Al3Co4Fe [Im-3m] / r²SCAN / bulk modulus: 202 GPa
Mo16YO44 [R-3] / r²SCAN / bulk modulus: 40 GPa
AgIrLu2 [Fm-3m] / r²SCAN+rVV10 / bulk modulus: 125 GPa
PbTlRh3Se2 [R-3m] / r²SCAN+rVV10 / bulk modulus: 104 GPa